We ran PBE0 on CdMnTe2 (space group Cmmm) and found that its largest local magnetic moment (spin contribution) is 4.468 Bohr magnetons.
When SnBiBr (space group P3m1) is calculated with DFT-HSE06, the theoretical band-gap energy is 0.0 eV.